DFT results

Compound, Space group, Method, Vibrational free energy at 50 K [meV per atom], Vibrational free energy at 100 K [meV per atom], Vibrational free energy at 200 K [meV per atom], Vibrational free energy at 298 K [meV per atom], Vibrational free energy at 600 K [meV per atom], Vibrational free energy at 1000 K [meV per atom]
Ba2Ca(BO3)2, R-3m, DFT-r2SCAN, 82, 80, 68, 49, -41, -213
BiInIrO6, P-31c, DFT-r2SCAN, 59, 56, 44, 24, -75, -263